With PBEsol, we obtain for Fe7Ni [P2/m] a formation energy of 0.02 eV/atom.